r²SCAN predicts that Au2 Ga2 S1 Se3 (space group Pm) (on the lattice of Au2Al2Se3S) has a computed band-gap energy of 1.06 eV.